Calculated properties

4H-SiC, Mg-for-Si substitution, 4H polytype, charge -1, nearly C3v symmetry by HSE06 at r2SCAN's lattice => Mg–C separation averaged over 3 neighbours of the defect's magnesium atom (96-site supercell, single-k-point sampling) 2.069 angstrom